Calculated properties

a-SiO2 slab with 4.1 surface OH per nm², reaction O-H* + HfCl4 → O-HfCl3* + HCl at a full inhibitor layer of methanesulfonic acid (bound by MeSO3H + OH* → CH3SO3* + H2O; 3.4 per nm²), less one molecule per cell,, 10 Pa gas pressure, 1.45 nm² cell
functional: transition-state theory on HSE06-D3(BJ)//r²SCAN+rVV10
remark: not checked against measurements; one patch of a glass that a learned potential made; the slab has a lower form; with estimated vibrations
Arrhenius activation energy of the reaction from the adsorbed state (250 °C): 0.87 eV
log10 of the rate constant of the reaction from the adsorbed state in s⁻¹ (250 °C): 4.7
log10 of the reverse rate constant in s⁻¹ (250 °C): 11.3
log10 of the reaction probability per collision (250 °C): -1.1